DFT results

- gaseous YH2(OH)⁻, doublet, anion of: dihydrido(hydroxo)yttrium: ωB97X-D3(BJ) distance between the central Y atom and a coordinating H atom 2.061 Å, distance between the yttrium and oxygen atoms 2.035 Å, H-Y-H bond angle 108 degrees, H–Y–O interatomic angle 109 degrees